YCu2 (space group Imma, no. 74) by r²SCAN -> electric field gradient (EFG) Vzz at yttrium nuclei 0.91 ×10²¹ V/m², quadrupole asymmetry parameter for yttrium 0.61, electric field gradient (EFG) Vzz at copper nuclei 3.46 ×10²¹ V/m², quadrupole asymmetry parameter for copper 0.26, Cu quadrupolar coupling constant CQ (absolute value) 18.4 MHz, highest nuclear quadrupole resonance frequency of copper 9.31 MHz
LaPd4Al6 (space group P-6m2, no. 187) by r²SCAN -> electric field gradient (EFG) Vzz at lanthanum nuclei -9.16 ×10²¹ V/m², quadrupole asymmetry parameter for lanthanum 0.00, La quadrupolar coupling constant CQ (absolute value) 45.6 MHz, highest nuclear quadrupole resonance frequency of lanthanum 9.77 MHz
Hf2ZrNi4Bi2Sb2 (space group I-42m, no. 121) by r²SCAN -> electric field gradient (EFG) Vzz at bismuth nuclei 21.6 ×10²¹ V/m², quadrupole asymmetry parameter for bismuth 0.37, Bi quadrupolar coupling constant CQ (absolute value) 220 MHz, highest nuclear quadrupole resonance frequency of bismuth 36.3 MHz, electric field gradient (EFG) Vzz at antimony nuclei -7.25 ×10²¹ V/m², quadrupole asymmetry parameter for antimony 0.06
ZrTiS6 (space group Pm, no. 6) by r2SCAN+rVV10 -> electric field gradient (EFG) Vzz at zirconium nuclei 0.81 ×10²¹ V/m², quadrupole asymmetry parameter for zirconium 0.47, Zr quadrupolar coupling constant CQ (absolute value) 3.45 MHz, highest nuclear quadrupole resonance frequency of zirconium 0.994 MHz, electric field gradient (EFG) Vzz at titanium nuclei 0.80 ×10²¹ V/m², quadrupole asymmetry parameter for titanium 0.71
Gd2CuPo2O6(SO4)2 (space group P-1) by r2SCAN+U -> electric field gradient (EFG) Vzz at gadolinium nuclei -6.96 ×10²¹ V/m², quadrupole asymmetry parameter for gadolinium 0.66, Gd quadrupolar coupling constant CQ (absolute value) 214 MHz, highest nuclear quadrupole resonance frequency of gadolinium 114 MHz, electric field gradient (EFG) Vzz at copper nuclei -14.7 ×10²¹ V/m², quadrupole asymmetry parameter for copper 0.06
C24H16N2 (space group P-1, no. 2) by r2SCAN+rVV10 -> electric field gradient (EFG) Vzz at nitrogen nuclei -7.77 ×10²¹ V/m², quadrupole asymmetry parameter for nitrogen 0.09, N quadrupolar coupling constant CQ (absolute value) 3.84 MHz, highest nuclear quadrupole resonance frequency of nitrogen 2.97 MHz
Y7Cu3 (space group P63mc) by r²SCAN -> electric field gradient (EFG) Vzz at copper nuclei 7.37 ×10²¹ V/m², quadrupole asymmetry parameter for copper 0.29, Cu quadrupolar coupling constant CQ (absolute value) 39.2 MHz, highest nuclear quadrupole resonance frequency of copper 19.9 MHz
Sc2Co5SnB2 (space group P4/mbm, no. 127) by r²SCAN -> electric field gradient (EFG) Vzz at scandium nuclei -1.89 ×10²¹ V/m², quadrupole asymmetry parameter for scandium 0.01, Sc quadrupolar coupling constant CQ (absolute value) 10.1 MHz, highest nuclear quadrupole resonance frequency of scandium 2.16 MHz, electric field gradient (EFG) Vzz at tin nuclei 12.1 ×10²¹ V/m², quadrupole asymmetry parameter for tin 0.00
Ag6Au5Zn (space group Immm, no. 71) by r²SCAN -> electric field gradient (EFG) Vzz at zinc nuclei 2.30 ×10²¹ V/m², quadrupole asymmetry parameter for zinc 0.33, Zn quadrupolar coupling constant CQ (absolute value) 6.79 MHz, highest nuclear quadrupole resonance frequency of zinc 2.00 MHz
NbMoNi6 (space group Pmm2, no. 25) by r²SCAN -> electric field gradient (EFG) Vzz at niobium nuclei 3.60 ×10²¹ V/m², quadrupole asymmetry parameter for niobium 0.21, Nb quadrupolar coupling constant CQ (absolute value) 27.8 MHz, highest nuclear quadrupole resonance frequency of niobium 4.62 MHz, electric field gradient (EFG) Vzz at molybdenum nuclei -2.92 ×10²¹ V/m², quadrupole asymmetry parameter for molybdenum 0.81
CsInNpF6 (space group P312, no. 149) by r2SCAN+U -> electric field gradient (EFG) Vzz at cesium nuclei 3.03 ×10²¹ V/m², quadrupole asymmetry parameter for cesium 0.00, Cs quadrupolar coupling constant CQ (absolute value) 0.251 MHz, highest nuclear quadrupole resonance frequency of cesium 0.054 MHz, electric field gradient (EFG) Vzz at indium nuclei 2.76 ×10²¹ V/m², quadrupole asymmetry parameter for indium 0.00
NaScGa2Cl6 (space group P21/c, no. 14) by r2SCAN+rVV10 -> electric field gradient (EFG) Vzz at sodium nuclei 0.25 ×10²¹ V/m², quadrupole asymmetry parameter for sodium 0.15, Na quadrupolar coupling constant CQ (absolute value) 0.629 MHz, highest nuclear quadrupole resonance frequency of sodium 0.316 MHz, electric field gradient (EFG) Vzz at scandium nuclei -0.44 ×10²¹ V/m², quadrupole asymmetry parameter for scandium 0.67
YZnGe2 (space group I4/mmm) by r²SCAN -> electric field gradient (EFG) Vzz at yttrium nuclei 3.57 ×10²¹ V/m², quadrupole asymmetry parameter for yttrium 0.00, electric field gradient (EFG) Vzz at zinc nuclei -0.32 ×10²¹ V/m², quadrupole asymmetry parameter for zinc 0.00, Zn quadrupolar coupling constant CQ (absolute value) 0.954 MHz, highest nuclear quadrupole resonance frequency of zinc 0.286 MHz
Ag2Hf(BO3)2 (space group C2/m) by r²SCAN -> electric field gradient (EFG) Vzz at silver nuclei 4.55 ×10²¹ V/m², quadrupole asymmetry parameter for silver 0.38, electric field gradient (EFG) Vzz at hafnium nuclei -7.04 ×10²¹ V/m², quadrupole asymmetry parameter for hafnium 0.03, Hf quadrupolar coupling constant CQ (absolute value) 573 MHz, highest nuclear quadrupole resonance frequency of hafnium 123 MHz
Y3NiPt2 (space group P21/m) by r²SCAN -> electric field gradient (EFG) Vzz at nickel nuclei -2.86 ×10²¹ V/m², quadrupole asymmetry parameter for nickel 0.73, Ni quadrupolar coupling constant CQ (absolute value) 11.2 MHz, highest nuclear quadrupole resonance frequency of nickel 6.09 MHz
Ca4HgSn2 (space group R-3m, no. 166) by r²SCAN -> electric field gradient (EFG) Vzz at tin nuclei 1.31 ×10²¹ V/m², quadrupole asymmetry parameter for tin 0.00